Simulation summary

Within DFT-PBEsol, In4AlN3Sb2 (Cm) is found to have an E_f of -0.02 eV per atom.
Within DFT (LDA), tetragonal barium gallium aluminum selenide (BaGaAlSe₄) (P4/nbm) (remark: doubtful: it includes the strain energy of another functional's geometry) is found to have an E_f of -1.17 eV per atom.
full-Heusler LiIrGa₂ was studied in DFT-PBEsol, where its E_f equals -0.50 eV per atom.
Within DFT-r2SCAN, trigonal tantalum niobium titanium carbide (Ta₄NbTiC₃) (P3m1) is found to have an E_f of -0.72 eV per atom.
Within DFT-r2SCAN, orthorhombic Ca₂CdZnTe₂Se₂ (Pmm2) is found to have an E_f of -1.19 eV per atom.
Within MACE-MPA-0 (machine-learned potential), orthorhombic intermetallic IrNi (Pmmn) is found to have an E_f of 0.01 eV per atom.
Within DFT (LDA), rhombohedral Cd₅SSe₃Te (R3m) (remark: doubtful: it includes the strain energy of another functional's geometry) is found to have an E_f of -0.50 eV per atom.
cubic intermetallic ScHfIrAg (F-43m) was studied in rSCAN, where its E_f equals -0.60 eV per atom.